- reaction Ru(hfac)2(CO)2* + O* → Ru(hfac)(CO)2* + CF3C(O)2CHC(CF3)O* on Ru(0001) precovered with 5.0 O per nm², 1.59 nm² cell, hfac: hexafluoroacetylacetonate: RPBE//rev-vdW-DF2 (remark: only an estimate, as no saddle converged; the clean surface's cell may differ in width; the clean surface's value is doubtful; it binds differently on the clean surface) TS energy shift, covered minus clean surface, gas-referenced 1.93 eV
- reaction MoCp2Cl2* → Mo(cyclo[CCHCHCHCH])CpCl2* + H* on Mo(110) precovered with 11.4 H per nm², slab area 1.75 × 10⁻¹⁴ cm² per cell: RPBE//rev-vdW-DF2 (remark: it binds differently on the clean surface) TS energy shift, covered minus clean surface, gas-referenced 1.21 eV
- the reaction CH3CH2I* → C2H5* + I* on Ir(111) precovered with 7.8 CO per nm², 1.03 nm² cell: rev-vdW-DF2 (remark: this method missed its lab check on clean surfaces' barriers; the barrier may be too high, as the path starts above the reactants' lowest state; the layer rearranges into a higher form than its reference, and a lower one may exist; further bonds break past the saddle) TS energy shift, covered minus clean surface, gas-referenced 0.97 eV